Computed values

According to PBE, the (111) surface of antifluorite Li2Se (space group Fm-3m) (17.4 Å film) has a surface energy of 0.3 J/m2.
According to PBEsol+D3(BJ), a neutral Sn vacancy in SnGeO4 (space group Cmmm) (24-atom cell, from the pure elements) (remark: doubtful: it includes the strain energy of another functional's geometry) has a formation energy of 11.8 eV.